Compound, System, Theory, Remark, Solute contribution to the specific grain boundary resistance [fΩ m²], Specific resistance [fΩ m²], 1 − T̄ (T̄ = mean electron transmission probability) [%], Area-normalized Landauer conductance [×10¹⁵ S/m²]
Ti at the Σ9 (221)[1-10] symmetric tilt grain boundary in fcc Ir, "substituting for Ir, 4.51 solute atoms per nm²", r²SCAN + Landauer transport, this method missed its lab check on pure metals' clean boundaries; may not be converged, 0.282, 0.917, 64.2, 0.7003
B-decorated (001) Σ5 twist GB in BCC W, "interstitial dopant, areal concentration 1.0×10¹⁸ m⁻²", PBEsol + Landauer transport, the same calculation in r2SCAN missed its lab check on pure metals' clean boundaries; may not be converged, -0.27, 1.62, 60.9, 0.3769